Calculated properties

Compound; Space group; System; Method; Remark; Result
In₆Ga₂TeSe₇; -; V_In⁰ defect (site 3 of 6) in a sheet, 32-atom cell, from the pure elements; MS1; doubtful: it includes the strain energy of another functional's geometry; energy of formation 2.28 eV
CoGeTe; Pbca; neutral Te-on-Co antisite, 24-atom cell; LDA; doubtful; "total magnetization of the cell 0.000 Bohr magnetons; largest atomic spin magnetic moment 0.000 Bohr magnetons"
HfPd5Cu2; I4/mmm; (100) surface, 4.0 Å film; HSE06; -; DOS near EF (about ±0.2 eV) 0.126 states/eV per atom
LiLaPtSn; F4̄3m, #216; Ag_Pt defect, 1 in 8; HSE06; doubtful: it includes the strain energy of another functional's geometry; substitution energy E_sub 2.18 eV